At the PBEsol+DMFT level, HfV3CN2 [Imm2] shows a maximum dynamically screened moment of a d shell in the paramagnetic state of 0.351 μ_B, a largest equal-time local magnetic moment of any d shell of 1.883 μ_B and a quasiparticle mass enhancement of 1.441. At the PBEsol+DMFT level, Ga3Co4Nb [I4/mmm] shows a maximum dynamically screened moment of a d shell in the paramagnetic state of 0.373 μ_B, a largest equal-time local magnetic moment of any d shell of 1.691 μ_B and a quasiparticle mass enhancement of 1.681.